Simulation summary

DFT (PBEsol) predicts that Li8Se3SO16 (space group P2) has a median energy of the optical transitions of 9.816 eV. OFR2 predicts that Sc2FeGa4Sn2 (space group I4/mmm) (+1.5% isotropic strain within the (001) plane) has a density of states within about 0.2 eV of the Fermi level of 0.262 states/eV per atom.